Simulation summary

HSE predicts that Be2Br6CsK (Cm, no. 8) (biaxially strained by +0.75% in the (100) plane) has a computed minimum direct band gap of 5.735 eV.
Stillinger-Weber (force field) gives HgTe3Zn2 (C222_1, no. 20) a volume per atom of 30.0 Å3/atom.
r²SCAN gives Mg2ZnCdPt2O8 (Imm2) (+1% uniaxial strain along [010], other dimensions held) (remark: without LO-TO splitting) a highest Γ-point phonon frequency of 675 cm-1.
CHGNet 0.3.0 (machine-learned potential) predicts that Cd2SSe (I4_1/amd, no. 141) (biaxially strained by -1.5% in the (001) plane) has a lowest zone-center optical phonon frequency (negative if imaginary) of -74.04 cm-1.